DFT results

near-interfacial V_O in an amorphous SiO2/InGaZnO4 bilayer, both layers amorphous (4.3 Å deep in the a-InGaZnO4 layer measured from interface 2, bonded to 4 Zn) was studied in DFT (r2SCAN) (remark: one site in one model; one charge is only metastable; a nearby site is lower; a lower state of another sort isn't counted; not converged with the cell's size; a lower structure may be missing; the same calculation in HSE06 missed its lab check), where its (+2/+1) charge transition level above the a-InGaZnO4 VBM equals 2.64 eV. near-interfacial V_O in an amorphous Al2O3/InGaZnO4 bilayer, both layers amorphous (distance from interface 2 into the amorphous InGaZnO4: 0.7 Å) was studied in hybrid DFT (HSE06) (remark: one site in one model; one charge is only metastable; a lower structure may be missing; this method missed its lab check), where its (+2/+1) charge transition level above the a-InGaZnO4 VBM equals 4.18 eV. missing O atom with 2 H atoms added, near the boundary of amorphous HfO2 on amorphous InGaZnO4 (distance from interface 1 into the amorphous HfO2: 0.0 Å) was studied in HISS (remark: one site in one model; one charge is only metastable; the glass itself may hold the carrier; the passivant doesn't stay bonded at the defect; includes a wider rearrangement of the stack; its depth differs with its charge; the same calculation in HSE06 missed its lab check), where its (+4/+2) charge transition level above the a-InGaZnO4 VBM equals 3.88 eV.